DFT results

rev-vdW-DF2 run on elementary step MoOCl₄* → MoCl₄* + O* on Al-covered Mo(110) with 14.3 preadsorbed Al atoms per nm², simulation cell of 1.12 nm² in the surface plane (remark: this method missed its lab check on clean surfaces' barriers; the saddle has no imaginary mode on a rigid slab) finished: transition-state energy referenced to the vapour-phase reactant = -3.78 eV, transition-state destabilization relative to the clean surface, both energies referenced to the gas (positive = less stable) = 2.14 eV